First-principles data

According to DFT-r2SCAN, Zr3AuN (Pm-3m) (remark: metallic, and in good metals electrons carry most of the heat) has a ratio of bulk to shear moduli (K/G) of 2.08, a compressional wave velocity of 5.52 km/s, a transverse sound velocity of 2.99 km/s, a mean acoustic wave velocity of 3.33 km/s, a Debye temperature of 382 K and a κL,min of 0.95 W/(m·K).
According to r2SCAN+rVV10, CsCl-type SbTh (remark: metallic, and in good metals electrons carry most of the heat) has a ratio of bulk to shear moduli (K/G) of 2.03, a compressional wave velocity of 3.70 km/s, a transverse sound velocity of 2.02 km/s, a mean acoustic wave velocity of 2.25 km/s, a Debye temperature of 219 K and a κL,min of 0.46 W/(m·K).
According to DFT-r2SCAN, TiTaNi₆ intermetallic (P-6m2) (remark: metallic, and in good metals electrons carry most of the heat) has a ratio of bulk to shear moduli (K/G) of 2.34, a compressional wave velocity of 5.92 km/s, a transverse sound velocity of 3.09 km/s, a mean acoustic wave velocity of 3.45 km/s, a Debye temperature of 453 K and a κL,min of 1.3 W/(m·K).
According to r2SCAN+rVV10, C5H4CuN2O4 (P21/c) has a ratio of bulk to shear moduli (K/G) of 2.54, a compressional wave velocity of 4.34 km/s, a transverse sound velocity of 2.20 km/s, a mean acoustic wave velocity of 2.47 km/s, a Debye temperature of 342 K and a κL,min of 1.1 W/(m·K).
At the r2SCAN+rVV10 level, C₈H₇CoN₃OS₂ (P-1) shows a ratio of bulk to shear moduli (K/G) of 2.74, a compressional wave velocity of 3.67 km/s, a transverse sound velocity of 1.82 km/s, a mean acoustic wave velocity of 2.04 km/s, a Debye temperature of 267 K and a κL,min of 0.79 W/(m·K).
According to DFT-r2SCAN, Y3MgNi14 (R3m) (remark: metallic, and in good metals electrons carry most of the heat) has a ratio of bulk to shear moduli (K/G) of 2.21, a compressional wave velocity of 5.65 km/s, a transverse sound velocity of 3.00 km/s, a mean acoustic wave velocity of 3.35 km/s, a Debye temperature of 419 K and a κL,min of 1.1 W/(m·K).
According to DFT-r2SCAN, tetragonal Mo₂N (remark: metallic, and in good metals electrons carry most of the heat) has a ratio of bulk to shear moduli (K/G) of 3.47, a compressional wave velocity of 6.82 km/s, a transverse sound velocity of 3.11 km/s, a mean acoustic wave velocity of 3.51 km/s, a Debye temperature of 457 K and a κL,min of 1.4 W/(m·K).
According to r2SCAN+rVV10, C₂₆H₂₀N₄O₁₈Tb₂ (P-1) has a ratio of bulk to shear moduli (K/G) of 2.81, a compressional wave velocity of 3.85 km/s, a transverse sound velocity of 1.89 km/s, a mean acoustic wave velocity of 2.12 km/s, a Debye temperature of 294 K and a κL,min of 0.92 W/(m·K).